Calculated properties

[r2SCAN+D3(BJ)] monoclinic vanadium ditelluride, +1% (010) biaxial strain: unit-cell parameter a = 14.44 Å, lattice parameter b = 3.563 Å, c-axis length = 9.218 Å, ρ = 6.876 g/cm^3, average nearest-neighbor distance = 2.621 Å, d_min(V–first shell) = 2.548 Å
[r²SCAN] orthorhombic aluminum tetraoxycarbide (Cmc2_1, #36), -1% (001) biaxial strain: strain-induced change in total energy = 2.093 meV per atom, direction-averaged in-plane stress σ_ip (positive for tension) = -2.664 GPa
[rev-vdW-DF2] AuCu3-type Pt3Y: density of states within about 0.2 eV of the Fermi energy = 0.757 states/eV per atom
[HSE] tetragonal SiGe4C3 (I-42m, #121), +4.5% (100) biaxial strain: c-axis length = 10.01 Å, ρ = 4.982 g/cm^3, average nearest-neighbor distance = 2.085 Å, d_min(Ge–first shell) = 2.044 Å, first-shell Ge bond distance (max.) = 2.317 Å, lattice strain perpendicular to the (100) planes = -3.087 %
[PET-OMat-S (machine-learned potential)] tetragonal NiCoFe2Cu (P4mm, #99): bulk modulus B = 148 GPa
[rev-vdW-DF2] triclinic nitrogen (P-1, #2), -0.75% strain applied along the [010] axis: first-shell N bond distance (max.) = 1.111 Å, ⟨ε_⊥⟩ = 0.259 %
[rev-vdW-DF2] Ga3Se2S (P3m1), at 4 GPa: volume per atom = 21.6 Å³ per atom
[GGA-PBEsol] Cd8SeTe7 (Pmm2): ΔH_f = -0.40 eV per atom
[r2SCAN+D3(BJ)] triclinic PtNbS2TeSe (P1, #1), P1 site ordering, fraction of unlike pairs = 80%: calculated band gap E_g = 0.00 eV
[GGA-PBEsol] rhombohedral La5As4P (R-3m, #166): ΔH_f = -1.54 eV per atom
[OFR2] orthorhombic PtZr2Si2 (Immm, #71): volume per atom = 16.7 Å³ per atom
[GGA-PBEsol] monoclinic Co7Pt3Fe2 (C2/m, #12): speed of sound (longitudinal, polycrystalline) = 5.453 km/s, polycrystalline shear wave velocity = 2.945 km/s, Debye temperature (elastic) = 428.9 K
[WC] orthorhombic Cd4Pt (Ccce, #68): density of states within about 0.2 eV of the Fermi energy = 0.406 states/eV per atom
[r²SCAN] triclinic C12H16NiO2S8 (P-1, #2): calculated E_g^dir = 0.658 eV
[HSE] tetragonal LiAu2Sb (P4/mmm, #123): density of states within about 0.2 eV of the Fermi energy = 0.303 states/eV per atom, mean Fermi velocity ⟨v_F⟩ = 9.256 10⁵ m/s
[OFR2] tetragonal Mn2LuBaO6 (P4/mmm, #123): net magnetization = 0.70 μ_B/atom